{"compound": "cubic SrTiO3 (Pm-3m) doped with Cl on 1.23% of the O sites (6.2×10²⁰ cm⁻³)", "system": "periodic array of neutral dopants, at the undoped r2SCAN lattice, no spin-orbit coupling", "method": "LAK on r²SCAN geometries", "remark": "not checked against measurements", "computed EC − EV of the undoped host [eV]": 2.488}
{"compound": "hydroxylated α-cristobalite SiO2(101) (single silanols, 4.9 OH/nm²)", "system": "band of the symmetric Si-C stretch of CH3 bonded to Si (mixed with the symmetric Si-O stretch of O bonded to two Si; one mode per cell) at the reacting site before the step O-SiMe3* + BCl3 → O-BCl2* + SiMe3Cl (earlier: SiMe3(NMe2) binds at O-H and loses NMe2 as HNMe2), 1.6 nm² cell", "method": "r²SCAN+rVV10", "remark": "less sure, as it couples to atoms that were held", "weight of the assigned motion in the band [%]": 72}